Crystal	Symmetry	Method	Result
full-Heusler Co2CrSi	-	DFT-PBE	largest atomic moment 1.94 μB; magnetisation 1.04 T; size of the spin polarisation at Fermi level 100 %; lead of parallel spins over the best other order 89 meV per magnetic atom
copper palladium fluoride (Cu2PdF6)	P2_1/c, monoclinic	DFT-r2SCAN	largest atomic moment 1.33 μB; magnetisation 0.00 T; lead of parallel spins over the best other order -38 meV per magnetic atom
CsCrICl2	Pnma	r2SCAN+rVV10	largest atomic moment 3.37 μB; magnetisation 0.00 T; lead of parallel spins over the best other order -60 meV per magnetic atom
sodium cobalt oxide (Na3CoO3)	P-1, triclinic	DFT-PBE	largest atomic moment 2.54 μB; magnetisation 0.00 T; lead of parallel spins over the best other order -10 meV per magnetic atom